DFT results

optB88-vdW//rev-vdW-DF2 run on the reaction Ta(N(CH3)2)4(NH2)* + H* → Ta(N(CH3)2)3(NH2)* + HN(CH3)2* on N-terminated ε-TaN(10-11) (remark: this method puts whole depositions too far uphill) finished: surface reaction energy ΔE, each adsorbate in its own cell = -1.47 eV
HSE06-D3(BJ)//r2SCAN+rVV10 run on bare amorphous InGaZnO₄ surface, etch step *GaF2 + HF(g) → *GaF2-F + H (on 1 O) (HF splitting its H-F bond; once the site has reacted with 2 HF), periodic surface cell, 1.16 nm² in area (remark: not checked against measurements; one patch of a glass that a learned potential made) finished: reactant adsorption energy before reaction (negative means binding) = -0.52 eV
G0W0@r2SCAN + r2SCAN relaxation energies run on alpha-quartz silica (P3₂21), point defect Nᵢ (remark: a lower state may be missing; the host's gap may be too narrow; not converged with the cell's size; not checked against measurements) finished: (+1/0) level relative to the valence band maximum = 2.90 eV, (0/−1) level relative to the valence band maximum = 5.84 eV
r2SCAN ΔSCF run on amorphous In-Ga-Zn-O (In:Ga:Zn = 3:1:2), O atom (neighbours Zn at 1.95 Å (which has 5 O), In at 2.05 Å (5 O), In at 2.05 Å (5 O); 2.61 Å from the defect) at an O vacancy holding one H (charge +1; as H on metal; the missing O was bonded to 3 In; nearest metals In at 2.0 Å, In at 2.3 Å, In at 2.5 Å, Zn at 3.6 Å and In at 3.7 Å) (remark: not checked against measurements; a learned potential made the glass; without the cell's charged background, about 0.2 eV higher per unit of positive charge) finished: core-electron binding energy shift ΔCEBE of O 1s from the O mean in the defect-free film = -0.83 eV
LAK on r2SCAN geometries run on amorphous In-Ga-Zn-O (In:Ga:Zn = 4:2:3), O atom (bonded to 2 In and 1 Ga; 2.89 Å from the defect) at an O vacancy (charge +2; the missing O was bonded to 3 In; nearest metals In at 2.3 Å, In at 2.4 Å, In at 2.7 Å, Ga at 3.0 Å and Zn at 3.1 Å) (remark: such values missed their lab check; a learned potential made the glass; includes a lasting rearrangement of the glass) finished: ¹⁷O quadrupole coupling C_Q (eQV_zz/h) = 5.96 MHz
optB86b-vdW on r2SCAN geometries run on Ir (Fm-3m), Hf migration by the vacancy mechanism, on Ir's site, paired with a vacancy of Ir (remark: not checked against measurements) finished: activation energy for migration in three dimensions = 2.46 eV, energy of the highest solute–vacancy exchange transition state above the lowest-energy solute–vacancy pair = 1.66 eV, Eb(solute–vacancy), with Eb > 0 for attraction = 0.00 eV
HSE06-D3//r2SCAN+rVV10 run on CoCp(CO)2 adsorbed on β-Si3N4(0001) with 6.0 F and 6.0 NH per nm², intact molecule, surface coverage 0.67 nm^-2 (remark: not checked against measurements) finished: adsorption energy, defined as E(adsorbate/surface) − E(surface) − E(free adsorbate) = -0.63 eV
PBEsol (partly with r2SCAN force constants) + T-matrix and Boltzmann transport run on diamond (carbon), point defect Au_C, charge state -1, 2 unpaired electrons, free-carrier scattering neglected, defect concentration 1 × 10²⁰ cm⁻³ (remark: the same calculation in r2SCAN missed its lab check on dopants that give free carriers; leaves out scattering by the defect's spin or reorientation; rough, as its spin state depends on the k-points) finished: 300 K lattice thermal conductivity with phonon MFPs boundary-limited to 20 nm = 59.4 W/m-K, 300 K lattice thermal conductivity with phonon MFPs boundary-limited to 100 nm = 142 W/m-K, 300 K lattice thermal conductivity with phonon MFPs boundary-limited to 1000 nm = 221 W/m-K